First-principles data

crystal & system & method & remark & result \\
\hline
Al(C2H5)3 on Al/Co-terminated CoAl(110) in the presence of preadsorbed chlorine (4.4 × 10¹⁴ atoms/cm²) & supercell area of 0.91 nm² & rev-vdW-DF2 & this method missed its lab check on clean surfaces; the layer rearranges into a higher form than its reference, and a lower one may exist; an adsorbed state may be short-lived; it may split as it lands & surface binding energy of the adsorbate, E_b (negative if bound) -0.98 eV; adsorption energy difference from the bare surface (positive if weaker) 0.72 eV \\
SiHCl3 adsorbed on a free monolayer of WSe2 & coverage 0.66 per nm², intact & HSE06-D3//r²SCAN+rVV10 & not checked against measurements & adsorption energy, negative when adsorption is favourable -0.64 eV \\